First-principles data

* a single Hf adatom on Cu(110): RPBE (remark: the same calculation in r2SCAN+rVV10 missed its lab check on metal adatoms; the adatom is metastable, as it's lower once it enters or rearranges the surface; the adatom is partly embedded, or the surface buckles under it) energy change on adsorbing an isolated atom on the surface (negative if bound) -4.665 eV